First-principles data

Formula, System, Functional, Remark, Result
"amorphous SiO2 with 4.1 OH per nm², carrying the product of O-H* + RuCp2 → O-Ru(C5H5)* + CpH", "reaction Ru(C5H5)* + H2 → RuH(C5H5)* + H* (with that H on an atom that held the fragment), 1.45 nm² supercell", HSE06-D3(BJ)//r²SCAN+rVV10, not checked against measurements; one patch of a glass that a learned potential made; the precursor's own reaction is doubtful; the slab has a lower form, transition-state energy relative to the adsorbed state 0.86 eV; E_TS − E(separated reactants) 0.48 eV; adsorbed-product state energy with respect to the isolated reactants 0.35 eV
"Si(111), with one H on each top Si atom", "reaction Si-H* + AlMe2(OiPr) → Si-AlMe(OiPr)* + CH4 (ligand exchange on a hydrogen-ended surface), 1.15 nm² cell", RPBE//r²SCAN+rVV10, not checked against measurements, "barrier height ΔE‡ referenced to the adsorbed reactant state 1.23 eV; relative energy of the TS (separated reactants = 0) 1.62 eV; reverse activation barrier E_a,r with respect to the adsorbed products 1.68 eV; overall barrier height including desorption, max(E_j − E_i) over all states i and later states j 1.62 eV"